First-principles data

| crystal | space group | system | functional | result |
|---|---|---|---|---|
| rhombohedral Au2InSb | R-3m | - | PET-MAD-S 1.6 (machine-learned potential) | heat of formation -0.1 eV/atom |
| monoclinic Ag3Al2LiSe8Sr2 | P2 | - | PBEsol | density ρ 5.209 g/cm3; mean NN distance 2.540 Å; lattice constant a 6.990 Å; b 7.759 Å; length of lattice vector c 7.003 Å; conventional unit-cell parameter β 90.11 deg |
| Ti2TaW2N5 | P3m1 | - | PBEsol | density of states within about 0.4 eV of the Fermi energy 0.429 states/eV per atom |
| orthorhombic Pd3PtW2(110) slab | Pmm2 | 4.5 Å film | PBEsol | surface energy σ 2.2 J/m2 |